Q: What does r2SCAN give for ordered GaP₀.₅Sb₀.₅ (I4̄2d)?
A: The average volume per atom is 24.1 A^3/atom.

Q: What does LDA give for the (001) surface plane of CaAg₂Sn (Pmmn) (10.6 Å film) (remark: doubtful: it includes the strain energy of another functional's geometry)?
A: The surface energy is 0.79 J/m2.

Task: estimate the vdW-DF3-opt2 result for the (112̄0) surface plane of ScIn₂AlN₄ (R3m) (7.9 Å film).
Answer: vacuum work function 4.58 eV

Q: What does TASK give for InBiSe₂ (R3̄m)?
A: The calculated energy band gap is 0.00 eV.

Q: What does r2SCAN give for Cr substituting for Li in Li2O (Fm-3m) (1 in 32)?
A: The net spin magnetization integrated over the cell is 5 μ_B and the highest spin moment of any atom is 3.462 μ_B.

Task: estimate the AM05 result for Zr₃CoRh₂Cu₃Si₆ (F222) (remark: doubtful: it includes the strain energy of another functional's geometry).
Answer: ΔHf -0.78 eV per atom

Task: estimate the PBEsol result for N substituting for O in Cs2UO2Cl4 (C2/m) (12.5% N).
Answer: calculated maximum bandgap in the neighbourhood of the Fermi energy 1.596 eV and calculated energy separation between the highest filled and lowest empty states 0.622 eV

Q: What does PET-OMat-S (machine-learned potential) give for the neutral Pb self-interstitial in BaPbOsO₆ (P312) (27-atom cell, from the pure elements)?
A: The ΔEf is -0.13 eV.

Q: What does LDA give for the (101) surface of CaNi4Sn2 (I4/mcm) (5.4 Å film)?
A: The calculated energy band gap is 0.00 eV.

Q: What does HSE12s give for S substituting for Se in La₆As₃TeSe₂ (P1̄) (1 in 6)?
A: The electronic DOS in a window of about ±0.4 eV centered on the Fermi energy is 0.329 states/eV per atom.

Q: What does HSE06 give for the (100) surface plane of MgLaGa₂Al (I4̄m2) (8.6 Å film) (remark: doubtful: it includes the strain energy of another functional's geometry)?
A: The surface energy is 1.12 J/m2.

Q: What does LDA give for TaMo₂WS₈ (Imm2) (remark: doubtful: it includes the strain energy of another functional's geometry)?
A: The mixing enthalpy with respect to P6̄m2 TaMoS₄ and P6̄m2 MoWS₄ is -1.675 meV/atom.

Q: What does r2SCAN+D3(BJ) give for TaNb4Ge3 (I4/mcm)?
A: The average volume per atom is 16.4 A^3/atom.

Task: estimate the r2SCAN+SOC result for the (001) surface of Ti3TaMo8 (Immm) (14.3 Å film) (remark: doubtful: it includes the strain energy of another functional's geometry).
Answer: surface energy 3.81 J/m2

Q: What does PBEsol give for Mn₂FePdNi₂ (P4mm)?
A: The elastic stiffness constant C13 is 168.6 GPa, the elastic stiffness constant C33 is 230.1 GPa, the elastic stiffness constant C44 is 112.1 GPa, the highest spin moment of any atom is 3.545 μ_B, the polycrystalline Poisson's ratio ν (Hill average) is 0.326 and the longitudinal sound velocity vl (polycrystalline) is 5.514 km/s.

Task: estimate the r2SCAN result for a (100)-oriented film of FeRh₂Ge (about 8 Å thick (on the ordered crystal's own axes), with Mn for the outermost Fe).
Answer: vacuum work function 4.49 eV

Task: estimate the r2SCAN+D3(BJ)+SOC result for Zn substituting for Mg (site 1 of 2) in Mg₃Pt₁₂Au (P4/mmm) (1 in 6) (remark: doubtful: it includes the strain energy of another functional's geometry).
Answer: substitution energy E_sub 1.07 eV

Q: What does HSE06 give for the (101) surface plane of CaLaCo₄Ge₄ (P4/mmm) (11.1 Å film)?
A: The calculated energy band gap is 0.00 eV.

Task: estimate the MACE-MPA-0 (machine-learned potential) result for Lu₄Zr₃TiO₁₄ (R3̄m).
Answer: ΔHf -3.56 eV per atom

Q: What does PBEsol give for the (110) surface plane of Fe₂HfF₈ (I4̄2m) (3.5 Å film) (remark: doubtful: the cell isn't fully relaxed)?
A: The IP is 6.07 eV.

Q: What does PBEsol give for Ni₃GeSi₂ (P2₁/m)?
A: The ΔHf is -0.44 eV per atom.

Task: estimate the HSE06 result for the (101̄0) surface plane of TaReSi (P6̄2m) (17.8 Å film).
Answer: electronic DOS in a window of about ±0.2 eV centered on the Fermi energy 0.294 states/eV per atom

Q: What does MACE-MPA-0 (machine-learned potential) give for Mn₅Al (Cmmm)?
A: The incompressibility is 146 GPa.

Task: estimate the r2SCAN+D3(BJ) result for neutral H in an interstitial position in ThNAt (P4/nmm) (24-atom cell) (remark: doubtful: two programs disagree under rVV10).
Answer: highest spin moment of any atom 0.545 μ_B

Q: What does PET-MAD-S 1.6 (machine-learned potential) give for Pd₄BiP (Cm)?
A: The incompressibility is 116 GPa.

Task: estimate the r2SCAN result for H substituting for N in antiperovskite tetramanganese nitride (Pm3̄m) (1 in 7).
Answer: electronic DOS in a window of about ±0.4 eV centered on the Fermi energy 0.733 states/eV per atom and spin polarisation of the electronic states near the Fermi level -50.28 %

Q: What does r2SCAN give for C substituting for N (site 4 of 4) in Ta₃W₄N₇ (P6̄m2) (14.3% C)?
A: The electronic DOS in a window of about ±0.4 eV centered on the Fermi energy is 0.321 states/eV per atom.

Q: What does HSE06 give for La substituting for Er in double perovskite Cs₂NaErCl₆ (1 in 4)?
A: The net spin magnetization integrated over the cell is 9 μ_B and the highest spin moment of any atom is 2.958 μ_B.

Q: What does PBEsol give for the (0001) surface of Fe6ZrGe4 (R-3m) (6.6 Å film) (remark: not the ground state)?
A: The highest spin moment of any atom is 2.130 μ_B.

Task: estimate the HSE06 result for Zn₄P₂Sb₃As₃ (P1) (remark: doubtful: it includes the strain energy of another functional's geometry).
Answer: mixing enthalpy with respect to Cmc21 Zn₂PSb₃ and Cmc21 Zn₂PAs₃ -5.471 meV/atom

Q: What does HSE06 give for Mo substituting for Nb in NbRu₃Si₂ (P4/mmm) (1 in 4)?
A: The electronic DOS in a window of about ±0.4 eV centered on the Fermi energy is 0.370 states/eV per atom.

Task: estimate the r2SCAN-L result for Cd substituting for Mg in Sr₄Mg₃ (Cmmm) (1 in 12).
Answer: electronic DOS in a window of about ±0.4 eV centered on the Fermi energy 1.080 states/eV per atom